Computed values

Si-substituted HfO<sub>2</sub> with the tetragonal P42/nmc structure and an Si cation fraction of 6.25% (in-plane lattice fixed to the polar phase's (111) plane at -2% biaxial strain, most stable orientation of this phase, one Hf<sub>30</sub>Si<sub>2</sub>O<sub>64</sub> special quasirandom structure) was studied in PBEsol (remark: not checked against measurements; the tetragonal cell is distorted, and is tetragonal only on average), where its shortest edge of the pseudocubic cell equals 5.033 Å, its middle edge of the pseudocubic cell equals 5.083 Å and its longest edge of the pseudocubic cell equals 5.214 Å.

a trivalent silicon center (three Si-Si back bonds) plus added hydrogen near the (001) Si/HfO<sub>2</sub> boundary (distance from interface 1 0.6 Å, within Si, upper (001) face adjoining HfO<sub>2</sub>) was studied in r2SCAN (remark: one site in one model; a lower structure may be missing; the same calculation in HSE06 missed its lab check), where its binding energy (positive if bound) relative to interstitial H 7.9 Å into the Si (Fermi level at the VBM of Si) equals 2.01 eV, its binding energy (positive if bound) relative to interstitial H 7.9 Å into the Si (Fermi level at mid-gap of Si) equals 2.39 eV and its binding energy (positive if bound) relative to interstitial H 7.9 Å into the Si (Fermi level at the CBM of Si) equals 2.26 eV.

The reaction O-H* + HfCl4 → O-HfCl3* + HCl at a full inhibitor layer of butylphosphonic acid (bound by BuPO3H2 + OH* → PC4H10O3* + H2O; 5.4 per nm²) on a-Al<sub>2</sub>O<sub>3</sub> with an OH site density of 7.2 sites/nm² (in-plane cell area 1.11 nm², pressure of the gas 10 Pa) was studied in transition-state theory on r²SCAN+rVV10 (remark: not checked against measurements; from a constrained structure, not a true saddle; one patch of a glass that a learned potential made; the reference layer relaxed to a lower form; the slab has a lower form; with estimated vibrations), where its log10 of the prefactor of the reaction from the adsorbed state in s⁻¹ (250 °C) equals 12.5 and its log10 of the rate constant of the reaction from the adsorbed state in s⁻¹ (250 °C) equals -49.9.

atomic F overlayer on the Co-Si co-terminated (100) face of CoSi (in-plane cell area 1.17 nm²) was studied in rev-vdW-DF2 (remark: not checked against measurements), where its mean formation energy per adsorbate (0.9 per nm², against F2(g)) equals -3.84 eV, its mean formation energy per adsorbate (2.6 per nm², against F2(g)) equals -3.84 eV and its mean formation energy per adsorbate (5.1 per nm², against F2(g)) equals -3.79 eV.

Within PBEsol ΔSCF on r²SCAN+rVV10 geometries, a Cl atom (in C2H6ClSi; bonded to Si, and to Cu of the surface) of reacted SiMe2Cl2 (split into C2H6ClSi (on Cu) and Cl (on Cu)) on bare Cu(111) (coverage 1.14 per nm²) (remark: its lab check passed, but had no case like this; other products may be lower) is found to have a core-level Cl 2p3/2 binding energy (from the Fermi level, calibrated to one measured line) of 198.86 eV.

SiH<sub>3</sub> adsorbed on Rh(111) already carrying 6.0 Cl adatoms per square nanometre (in-plane cell area 1.01 nm²) was studied in optB88-vdW//rev-vdW-DF2 (remark: the same calculation in rev-vdW-DF2 missed its lab check on clean surfaces; a bond is so stretched that an adsorbate may be little more than its pieces; an adsorbed state may be short-lived), where its formation energy (against SiH4(g) and H2(g)) equals -1.58 eV.

the gas-phase ion-pair formation e⁻ + MoCl(NCMe) → MoCl⁻ + MeCN⁺ + e⁻ (NCMe: acetonitrile) was studied in ωB97M-V//ωB97X-D3(BJ) (remark: not checked against measurements; a ground state's spin is unsure), where its thermochemical threshold energy at 0 K equals 12.06 eV.

interstitial F in a-InGaZnO<sub>4</sub> at a reduced density of 5.53 g/cm³ (site of a twofold-coordinated fluoride anion at charge -1, F–Zn and F–In distances of 2.02 and 2.31 Å respectively, Fermi energy at the conduction band edge, with respect to ½F<sub>2</sub>) was studied in r2SCAN (remark: a learned potential made the glass; not checked against measurements; one site in one model), where its formation energy (charge -1) equals -3.83 eV.

Within binary-encounter-Bethe (BEB) theory on Hartree-Fock orbitals with an ωB97M-V threshold, gaseous GaF(NH2) (name: amidofluorogallium) (remark: not checked against measurements) is found to have a peak total electron-impact ionization cross section of 6.18 Å² and an electron energy at the peak of the ionization cross section of 92 eV.

The reaction [C5H7O2]* + Hf(NEtMe)4 → NEtMe* + [C5H7O2]Hf(NEtMe)3* (Hf(NEtMe)4 = tetrakis(ethylmethylamido)hafnium) at a full inhibitor layer of acetylacetone (enol) (bound by Hacac + OH* → C5H7O2* + H2O; 3.3 per nm²) on a-HfO<sub>2</sub> with an OH site density of 6.7 sites/nm² (A = 1.19 nm² per cell) was studied in r²SCAN+rVV10 (remark: not checked against measurements; a higher saddle may lie on the way; an unconfirmed saddle; one patch of a glass that a learned potential made), where its transition-state energy (relative to the separated reactants) equals 1.65 eV.

Within r²SCAN with semicore states, an O atom (bonded to 1 In, 1 Ga and 2 Zn at 1.90 to 2.23 Å) in amorphous In-Ga-Zn oxide (In:Ga:Zn = 2:1:3) (defect-free, quenched sample 2) (remark: such values missed their lab check; a learned potential made the glass) is found to have a quadrupole coupling C_Q of ¹⁷O of 4.03 MHz.

Within PBEsol, the band of the symmetric N-C stretch of CH3 bonded to N (mixed with the rock of CH3 bonded to N; one mode per cell) at the reacting site after the step O-Hf(C5H5)(NMe2)2* → O-HfH(C5H5)(NMe2)* + MeN=CH2 (earlier: HfCp(NMe2)3 binds at O-H and loses NMe2 as HNMe2) on hydroxylated α-cristobalite SiO<sub>2</sub>(101) (single silanols, 4.9 OH/nm²) (in-plane cell area of 1.6 nm²) (remark: not checked against measurements; the product may have lower forms) is found to have an infrared intensity (per cell, field normal to the surface) of 15 km/mol.